Formula	Symmetry	Functional	Theoretical band gap [eV]
Y2O2(O2)	C2/m	HSE06 hybrid DFT	5.80